We ran r²SCAN on Hf2 Mg1 Rh4 Sn1 in R-3m and found that its electrons per atom (filled shells, Sn 5p) is 2.9 and its band centre from the Fermi level (filled shells, Sn 5p) is -4.23 eV. When Co1 Cr1 Fe1 Ge1 in Imm2 is calculated with r²SCAN, the electrons per atom (filled shells, Cr 3d) is 5.1, the band centre from the Fermi level (filled shells, Cr 3d) is -2.24 eV, the electrons per atom (filled shells, Fe 3d) is 7.0, the band centre from the Fermi level (filled shells, Fe 3d) is -2.19 eV, the electrons per atom (filled shells, Co 3d) is 7.9 and the band centre from the Fermi level (filled shells, Co 3d) is -2.45 eV. When O4 Rb4 Sn1 in P-1 is calculated with r²SCAN, the electrons per atom (filled shells, Rb 4p) is 6.0, the band centre from the valence band top (filled shells, Rb 4p) is -9.79 eV, the electrons per atom (filled shells, Sn 5s) is 0.9, the band centre from the valence band top (filled shells, Sn 5s) is -7.00 eV, the electrons per atom (filled shells, Sn 5p) is 1.1 and the band centre from the valence band top (filled shells, Sn 5p) is -2.01 eV. We ran r2SCAN+rVV10 on C13H9N3O5 in P2_1 and found that its electrons per atom (filled shells, N 2p) is 2.5 and its band centre from the valence band top (filled shells, N 2p) is -7.08 eV. When Ag1 Cu2 F9 K3 in P-1 is calculated with r2SCAN+U, the electrons per atom (filled shells, K 3p) is 6.0, the band centre from the valence band top (filled shells, K 3p) is -11.55 eV, the electrons per atom (filled shells, Ag 4d) is 9.4, the band centre from the valence band top (filled shells, Ag 4d) is -2.53 eV, the electrons per atom (filled shells, Cu 3d) is 9.1 and the band centre from the valence band top (filled shells, Cu 3d) is -3.57 eV. When Al3 Co5 in Cmmm is calculated with r²SCAN, the electrons per atom (filled shells, Co 3d) is 7.9, the band centre from the Fermi level (filled shells, Co 3d) is -2.40 eV, the electrons per atom (filled shells, Al 3p) is 2.5 and the band centre from the Fermi level (filled shells, Al 3p) is -4.25 eV. We ran r2SCAN+rVV10 on Bi3PSe3 in P21/m and found that its electrons per atom (filled shells, Bi 6s) is 1.9, its band centre from the valence band top (filled shells, Bi 6s) is -10.38 eV, its electrons per atom (filled shells, Bi 6p) is 2.4, its electrons per atom (filled shells, P 3p) is 3.8, its band centre from the valence band top (filled shells, P 3p) is -2.37 eV and its electrons per atom (filled shells, Se 4p) is 4.5. We ran r²SCAN on LaRh2As in Cmcm and found that its electrons per atom (filled shells, As 4s) is 1.5, its band centre from the Fermi level (filled shells, As 4s) is -12.36 eV, its electrons per atom (filled shells, As 4p) is 3.4 and its band centre from the Fermi level (filled shells, As 4p) is -4.78 eV. When MgTiPd2Sb2 in I-42d is calculated with r²SCAN, the electrons per atom (filled shells, Ti 3d) is 2.8, the band centre from the valence band top (filled shells, Ti 3d) is -2.07 eV, the electrons per atom (filled shells, Pd 4d) is 9.3, the band centre from the valence band top (filled shells, Pd 4d) is -4.19 eV, the electrons per atom (filled shells, Sb 5s) is 1.6 and the band centre from the valence band top (filled shells, Sb 5s) is -10.09 eV. We ran r²SCAN on Pr2Fe2O3Se2 in I4/mmm and found that its electrons per atom (filled shells, Pr 5d) is 1.3, its band centre from the valence band top (filled shells, Pr 5d) is -4.02 eV, its electrons per atom (filled shells, Fe 3d) is 6.3, its band centre from the valence band top (filled shells, Fe 3d) is -3.11 eV, its electrons per atom (filled shells, O 2p) is 4.9 and its band centre from the valence band top (filled shells, O 2p) is -4.05 eV. We ran r2SCAN+rVV10 on Tl2TiS4 in Pbca and found that its electrons per atom (filled shells, Tl 6s) is 1.9, its band centre from the valence band top (filled shells, Tl 6s) is -4.20 eV, its electrons per atom (filled shells, Tl 6p) is 0.9, its electrons per atom (filled shells, Ti 3d) is 2.6, its band centre from the valence band top (filled shells, Ti 3d) is -2.57 eV and its electrons per atom (filled shells, S 3p) is 4.5. When LuMn6Sn6 in P6/mmm is calculated with r²SCAN, the electrons per atom (filled shells, Lu 5d) is 2.4, the band centre from the Fermi level (filled shells, Lu 5d) is -2.78 eV, the electrons per atom (filled shells, Lu 4f) is 14, the band centre from the Fermi level (filled shells, Lu 4f) is -5.46 eV, the electrons per atom (filled shells, Mn 3d) is 5.7 and the band centre from the Fermi level (filled shells, Mn 3d) is -2.75 eV. We ran r²SCAN on O7 Pr3 Ta1 in Cmcm and found that its electrons per atom (filled shells, Pr 5d) is 1.2, its band centre from the valence band top (filled shells, Pr 5d) is -2.28 eV, its electrons per atom (filled shells, Ta 5d) is 2.3, its band centre from the valence band top (filled shells, Ta 5d) is -3.66 eV, its electrons per atom (filled shells, O 2p) is 4.9 and its band centre from the valence band top (filled shells, O 2p) is -1.88 eV. We ran r2SCAN+rVV10 on Cl12 Hf1 Se2 in Fdd2 and found that its electrons per atom (filled shells, Hf 5d) is 2.4, its electrons per atom (filled shells, Se 4p) is 2.9, its electrons per atom (filled shells, Cl 3p) is 5.3 and its band centre from the valence band top (filled shells, Cl 3p) is -1.59 eV. When Ba1 Cu6 S1 Te6 in P2 is calculated with r²SCAN, the electrons per atom (filled shells, Ba 5p) is 6.0, the band centre from the Fermi level (filled shells, Ba 5p) is -14.07 eV, the electrons per atom (filled shells, Cu 3d) is 9.8, the band centre from the Fermi level (filled shells, Cu 3d) is -2.74 eV, the electrons per atom (filled shells, Te 5s) is 1.8 and the band centre from the Fermi level (filled shells, Te 5s) is -11.90 eV. When C24H24N2O8 in P-1 is calculated with r2SCAN+rVV10, the electrons per atom (filled shells, N 2p) is 3.9 and the band centre from the valence band top (filled shells, N 2p) is -7.13 eV. When Ag3 Bi1 F6 in P2_1/c is calculated with r²SCAN, the electrons per atom (filled shells, Ag 4d) is 9.9, the band centre from the valence band top (filled shells, Ag 4d) is -1.24 eV, the electrons per atom (filled shells, Bi 6s) is 1.9, the band centre from the valence band top (filled shells, Bi 6s) is -8.45 eV, the electrons per atom (filled shells, Bi 6p) is 1.0 and the band centre from the valence band top (filled shells, Bi 6p) is -5.37 eV. When As4 Ni3 Pd1 Y2 in P-4m2 is calculated with r²SCAN, the electrons per atom (filled shells, Y 4d) is 2.2, the electrons per atom (filled shells, Ni 3d) is 8.9, the band centre from the Fermi level (filled shells, Ni 3d) is -2.34 eV, the electrons per atom (filled shells, Pd 4d) is 9.1, the band centre from the Fermi level (filled shells, Pd 4d) is -3.85 eV and the electrons per atom (filled shells, As 4s) is 1.6. We ran r²SCAN on Au8 Ti1 Zn2 in C2/m and found that its electrons per atom (filled shells, Ti 3d) is 2.9, its band centre from the Fermi level (filled shells, Ti 3d) is -2.27 eV, its electrons per atom (filled shells, Au 5d) is 9.7, its band centre from the Fermi level (filled shells, Au 5d) is -4.97 eV, its electrons per atom (filled shells, Zn 3d) is 10 and its band centre from the Fermi level (filled shells, Zn 3d) is -7.85 eV. When Nb1 Pt6 Ti5 in Cmmm is calculated with r²SCAN, the electrons per atom (filled shells, Ti 3d) is 2.9, the band centre from the Fermi level (filled shells, Ti 3d) is -2.09 eV, the electrons per atom (filled shells, Nb 4d) is 4.4, the band centre from the Fermi level (filled shells, Nb 4d) is -2.47 eV, the electrons per atom (filled shells, Pt 5d) is 8.9 and the band centre from the Fermi level (filled shells, Pt 5d) is -4.20 eV. When Au3 Ti2 Zn1 in P-3m1 is calculated with r²SCAN, the electrons per atom (filled shells, Ti 3d) is 3.0, the band centre from the Fermi level (filled shells, Ti 3d) is -1.92 eV, the electrons per atom (filled shells, Au 5d) is 9.6, the band centre from the Fermi level (filled shells, Au 5d) is -5.26 eV, the electrons per atom (filled shells, Zn 3d) is 10 and the band centre from the Fermi level (filled shells, Zn 3d) is -7.68 eV. We ran r²SCAN on Al2 Ni1 Yb1 in Cmcm and found that its electrons per atom (filled shells, Yb 5d) is 2.1, its band centre from the Fermi level (filled shells, Yb 5d) is -2.99 eV, its electrons per atom (filled shells, Yb 4f) is 13.6, its band centre from the Fermi level (filled shells, Yb 4f) is -0.63 eV, its electrons per atom (filled shells, Ni 3d) is 8.9 and its band centre from the Fermi level (filled shells, Ni 3d) is -2.16 eV. We ran r²SCAN on ordered LiZrPtGa0.5Al0.5 in P-4m2 and found that its electrons per atom (filled shells, Zr 4d) is 3.2, its band centre from the valence band top (filled shells, Zr 4d) is -1.94 eV, its electrons per atom (filled shells, Pt 5d) is 8.8, its band centre from the valence band top (filled shells, Pt 5d) is -3.65 eV, its electrons per atom (filled shells, Ga 4s) is 1.2 and its band centre from the valence band top (filled shells, Ga 4s) is -6.42 eV. We ran r2SCAN+U on Co1 F6 Li2 Ni1 in R3 and found that its electrons per atom (filled shells, Ni 3d) is 8.1, its band centre from the valence band top (filled shells, Ni 3d) is -2.53 eV, its electrons per atom (filled shells, Co 3d) is 7.1, its band centre from the valence band top (filled shells, Co 3d) is -2.11 eV, its electrons per atom (filled shells, F 2p) is 5.8 and its band centre from the valence band top (filled shells, F 2p) is -3.95 eV. We ran r²SCAN on Ag8 Ba1 In4 in I4/mmm and found that its electrons per atom (filled shells, Ba 5p) is 6.0, its band centre from the Fermi level (filled shells, Ba 5p) is -13.63 eV, its electrons per atom (filled shells, Ag 4d) is 9.8, its band centre from the Fermi level (filled shells, Ag 4d) is -4.93 eV, its electrons per atom (filled shells, In 5s) is 1.2 and its band centre from the Fermi level (filled shells, In 5s) is -6.08 eV. When C12H17NS in P21 is calculated with r2SCAN+rVV10, the electrons per atom (filled shells, C 2p) is 2.9, the band centre from the valence band top (filled shells, C 2p) is -4.91 eV, the electrons per atom (filled shells, H 1s) is 0.7, the band centre from the valence band top (filled shells, H 1s) is -5.24 eV, the electrons per atom (filled shells, N 2p) is 3.8 and the band centre from the valence band top (filled shells, N 2p) is -4.68 eV. We ran r²SCAN on Au4 La1 Y5 in P4/mmm and found that its electrons per atom (filled shells, Au 5d) is 9.6 and its band centre from the Fermi level (filled shells, Au 5d) is -5.05 eV. We ran r²SCAN on Sr1 Zn3 in Pnma and found that its electrons per atom (filled shells, Zn 3d) is 10 and its band centre from the Fermi level (filled shells, Zn 3d) is -7.42 eV. We ran r²SCAN on Ce2 Cu1 Ni3 Si4 in P-4m2 and found that its electrons per atom (filled shells, Ce 5d) is 2.6, its band centre from the Fermi level (filled shells, Ce 5d) is -2.93 eV, its electrons per atom (filled shells, Ce 4f) is 1.0, its band centre from the Fermi level (filled shells, Ce 4f) is -0.69 eV, its electrons per atom (filled shells, Ni 3d) is 8.8 and its band centre from the Fermi level (filled shells, Ni 3d) is -2.39 eV. When Ag17 Ca2 in R-3m is calculated with r²SCAN, the electrons per atom (filled shells, Ag 4d) is 9.9 and the band centre from the Fermi level (filled shells, Ag 4d) is -4.83 eV. We ran r²SCAN on PbPtNpO6 in P-31c and found that its electrons per atom (filled shells, Np 6d) is 1.6, its band centre from the valence band top (filled shells, Np 6d) is -4.29 eV, its electrons per atom (filled shells, Np 5f) is 3.6, its band centre from the valence band top (filled shells, Np 5f) is -1.66 eV, its electrons per atom (filled shells, O 2p) is 4.6 and its band centre from the valence band top (filled shells, O 2p) is -3.18 eV. When Al4 Au2 La3 in C2/m is calculated with r²SCAN, the electrons per atom (filled shells, Al 3p) is 2.2 and the band centre from the Fermi level (filled shells, Al 3p) is -2.22 eV.